ZrCu2Sn in P6_3/mmc, -3.6% biaxial strain in the (0001) plane by DFT (r2SCAN) → density of electronic states g(E) within roughly 0.2 eV on either side of the Fermi level 0.138 states/eV per atom, energy relative to the unstrained structure 40.28 meV atom⁻¹, ⟨σ∥⟩ (tension positive) -10.86 GPa
Pt2NiAg3 in C2/m by rVV10 → density of electronic states g(E) within roughly 0.2 eV on either side of the Fermi level 0.625 states/eV per atom
Ti3MoCu3 in R3m, at 4.5 GPa by SOGGA → density of electronic states g(E) within roughly 0.2 eV on either side of the Fermi level 0.935 states/eV per atom
BiP in C2/m, at 0.5 GPa by hybrid DFT (HSE06) → density of electronic states g(E) within roughly 0.2 eV on either side of the Fermi level 0.176 states/eV per atom